At the r2SCAN level, BaGePt [#198] (-2% (001) biaxial strain) shows a mean density of states in a window of roughly ±0.4 eV centred on E_F of 0.274 states/eV per atom, an energy relative to the unstrained structure of 6.147 meV per atom and an average in-plane stress (tensile positive) of -1.773 GPa.
At the HSE06 level, GaAl2N2As [P3m1] (+1.5% biaxial strain in the (10-10) plane, other dimensions held) shows a mean density of states in a window of roughly ±0.4 eV centred on E_F of 0.083 states/eV per atom.
At the LDA level, Co6FePt7 [#12] (+3% (001) biaxial strain) shows a mean density of states in a window of roughly ±0.4 eV centred on E_F of 1.233 states/eV per atom, a DOS spin polarization near E_F of -49.17 % and a maximum local spin moment of 2.877 μB.
At the HSE06 level, GaPd6Zr [#38] shows a mean density of states in a window of roughly ±0.4 eV centred on E_F of 0.218 states/eV per atom.
According to r2SCAN, CrMgRu2Zn [#59] has a mean density of states in a window of roughly ±0.4 eV centred on E_F of 0.683 states/eV per atom.
At the PBEsol level, ordered Ta0.5Nb0.5Co2 [#164] shows a mean density of states in a window of roughly ±0.4 eV centred on E_F of 1.428 states/eV per atom, a DOS spin polarization near E_F of -5.73 % and a maximum local spin moment of 0.436 μB.
According to r²SCAN+SOC, Nb2Sb4Si4TaW [#107] has a mean density of states in a window of roughly ±0.4 eV centred on E_F of 0.270 states/eV per atom.
According to SCAN, CMn3 [#62] has a mean density of states in a window of roughly ±0.4 eV centred on E_F of 1.083 states/eV per atom.